Computed values

Crystal, Symmetry, Functional, Incompressibility [GPa]
Fe8Co3Ni, C2/m, GGA-PBEsol, 213